Calculated properties

r²SCAN run on BaMg2Bi2 [#164] finished: formation energy = -0.80 eV/atom